In-Ga-Zn oxide (amorphous, 2:1:3 metal atomic ratio), O atom (bonded to 2 In and 1 Ga at 1.93 to 2.19 Å), defect-free, melt-quenched sample 2; r²SCAN (remark: such values missed their lab check; a learned potential made the glass); ¹⁷O quadrupole coupling constant (C_Q): 3.36 MHz; asymmetry parameter η of the electric field gradient tensor: 0.53
non-crystalline InGaZnO4, O atom (bonded to 2 In, 1 Ga and 1 Zn; 3.69 Å from the defect) at an O vacancy holding one H (charge +1; as H on metal; the missing O was bonded to 2 In and 1 Ga; nearest metals Ga at 1.8 Å, In at 2.2 Å, In at 3.0 Å, Ga at 3.7 Å and Ga at 3.7 Å); HSE06 on r2SCAN geometries (remark: such values missed their lab check; a learned potential made the glass); ¹⁷O quadrupole coupling constant (C_Q): 3.05 MHz
In-Ga-Zn oxide (amorphous, 4:1:1 metal atomic ratio), O atom (bonded to 2 In and 2 Zn; 3.96 Å from the defect) at interstitial H (charge +1; as a hydroxyl; nearest metals Zn at 2.5 Å, In at 2.6 Å, Ga at 2.6 Å, In at 2.7 Å and In at 3.0 Å); r²SCAN (remark: such values missed their lab check; a learned potential made the glass); ¹⁷O quadrupole coupling constant (C_Q): -2.32 MHz; asymmetry parameter η of the electric field gradient tensor: 0.35
In-Ga-Zn oxide (amorphous, 1:4:1 metal atomic ratio), O atom (bonded to 3 Ga at 1.86 to 1.99 Å), defect-free, melt-quenched sample 1; HSE06 on r2SCAN geometries (remark: such values missed their lab check; a learned potential made the glass); ¹⁷O quadrupole coupling constant (C_Q): 6.51 MHz
amorphous In-Ga-Zn oxide (In:Ga:Zn = 2:2:1), O atom (bonded to 1 In and 2 Ga; 2.86 Å from the defect) at interstitial H (charge -1; as H on metal; nearest metals Zn at 1.6 Å, In at 2.3 Å, In at 2.6 Å, Ga at 3.4 Å and In at 3.6 Å); r²SCAN (remark: such values missed their lab check; a learned potential made the glass; usually not the lowest form at this charge); ¹⁷O quadrupole coupling constant (C_Q): 5.52 MHz; asymmetry parameter η of the electric field gradient tensor: 0.49
In-Ga-Zn oxide (amorphous, 1:3:6 metal atomic ratio), O atom (bonded to 1 Ga and 3 Zn; 3.58 Å from the defect) at an O vacancy (charge +2; the missing O was bonded to 1 In and 2 Zn; nearest metals In at 2.3 Å, Zn at 2.6 Å, Zn at 2.9 Å, Zn at 2.9 Å and Zn at 3.1 Å); LAK on r2SCAN geometries (remark: such values missed their lab check; a learned potential made the glass); ¹⁷O quadrupole coupling constant (C_Q): -2.23 MHz
indium zinc oxide (amorphous, 1 In per 3 Zn), O atom (bonded to 1 In and 3 Zn at 1.95 to 2.14 Å), defect-free, melt-quenched sample 4; r2SCAN with semicore states (remark: such values missed their lab check; a learned potential made the glass); ¹⁷O quadrupole coupling constant (C_Q): 3.14 MHz
In-Ga-Zn oxide (amorphous, 3:1:2 metal atomic ratio), O atom (bonded to 3 In; 3.17 Å from the defect) at an O vacancy holding one H (charge +1; as H on metal; the missing O was bonded to 2 In and 1 Ga; nearest metals In at 2.0 Å, In at 2.4 Å, Ga at 2.4 Å, Ga at 3.2 Å and Zn at 3.5 Å); r²SCAN (remark: such values missed their lab check; a learned potential made the glass); ¹⁷O quadrupole coupling constant (C_Q): 6.02 MHz; asymmetry parameter η of the electric field gradient tensor: 0.48
In-Ga-Zn oxide (amorphous, 4:2:3 metal atomic ratio), O atom (bonded to 1 In, 1 Ga and 1 Zn; 3.15 Å from the defect) at interstitial H (charge -1; as a hydroxyl; nearest metals Zn at 2.3 Å, Ga at 2.3 Å, Zn at 2.6 Å, Zn at 2.7 Å and In at 2.7 Å); HSE06 on r2SCAN geometries (remark: such values missed their lab check; a learned potential made the glass; metals trap two of the electrons, and in HSE06 such forms are almost never as stable as charge +1); ¹⁷O quadrupole coupling constant (C_Q): 4.73 MHz
In-Ga-Zn oxide (amorphous, 5:1:6 metal atomic ratio), O atom (bonded to 2 In and 2 Zn; 3.17 Å from the defect) at interstitial H (charge -1; as H on metal; nearest metals Zn at 1.7 Å, Zn at 1.7 Å, Ga at 2.8 Å, Zn at 3.0 Å and In at 3.1 Å); r²SCAN (remark: such values missed their lab check; a learned potential made the glass; usually not the lowest form at this charge; the sign means little, as η is near 1); ¹⁷O quadrupole coupling constant (C_Q): 2.32 MHz; asymmetry parameter η of the electric field gradient tensor: 0.93
indium zinc oxide (amorphous, 1 In per 2 Zn), O atom (bonded to 2 In and 2 Zn; 2.64 Å from the defect) at an O vacancy (charge 0; the missing O was bonded to 2 In and 3 Zn; nearest metals Zn at 2.0 Å, In at 2.0 Å, Zn at 2.1 Å, In at 2.2 Å and Zn at 2.5 Å); LAK on r2SCAN geometries (remark: such values missed their lab check; a learned potential made the glass; it may ionize in a larger cell); ¹⁷O quadrupole coupling constant (C_Q): -2.02 MHz
indium zinc oxide (amorphous, 1 In per 1 Zn), O atom (bonded to 3 In and 1 Zn; 2.51 Å from the defect) at interstitial H (charge -1; as a hydroxyl; nearest metals In at 2.6 Å, In at 2.6 Å, Zn at 2.7 Å, In at 2.7 Å and In at 2.9 Å); HSE06 on r2SCAN geometries (remark: such values missed their lab check; a learned potential made the glass; it may ionize in a larger cell; metals trap two of the electrons, and in HSE06 such forms are almost never as stable as charge +1); ¹⁷O quadrupole coupling constant (C_Q): 2.72 MHz
indium gallium oxide (amorphous, 1 In per 1 Ga), O atom (bonded to 2 In and 1 Ga at 1.91 to 2.12 Å), defect-free, melt-quenched sample 2; r²SCAN (remark: such values missed their lab check; a learned potential made the glass); ¹⁷O quadrupole coupling constant (C_Q): 5.91 MHz; asymmetry parameter η of the electric field gradient tensor: 0.22
In-Ga-Zn oxide (amorphous, 3:2:1 metal atomic ratio), O atom (bonded to 2 In, 1 Ga and 1 Zn at 1.82 to 2.34 Å), defect-free, melt-quenched sample 1; LAK on r2SCAN geometries (remark: such values missed their lab check; a learned potential made the glass); ¹⁷O quadrupole coupling constant (C_Q): -2.84 MHz
In-Ga-Zn oxide (amorphous, 1:1:4 metal atomic ratio), O atom (bonded to 3 Zn; 2.20 Å from the defect) at an O vacancy holding two H (charge +2; as one H on metal and a hydroxyl; the missing O was bonded to 4 Zn; nearest metals Zn at 2.0 Å, Zn at 2.3 Å, Zn at 2.3 Å, Zn at 2.3 Å and Zn at 3.5 Å); r²SCAN (remark: such values missed their lab check; a learned potential made the glass); ¹⁷O quadrupole coupling constant (C_Q): 3.87 MHz; asymmetry parameter η of the electric field gradient tensor: 0.41
non-crystalline In2O3, O atom (neighbours In at 2.06 Å (which has 6 O), In at 2.09 Å (5 O), In at 2.09 Å (5 O); 2.43 Å from the defect) at an O vacancy holding two H (charge 0; as two H on metals; the missing O was bonded to 4 In; nearest metals In at 1.8 Å, In at 2.4 Å, In at 2.5 Å, In at 3.1 Å and In at 3.7 Å); LAK on r2SCAN geometries (remark: such values missed their lab check; a learned potential made the glass; the sign means little, as η is near 1); ¹⁷O quadrupole coupling constant (C_Q): 3.01 MHz; asymmetry parameter η of the electric field gradient tensor: 0.96